WC gives Rb2MgZnF6 [Fm-3m] a volume of 13.8 Å³/atom.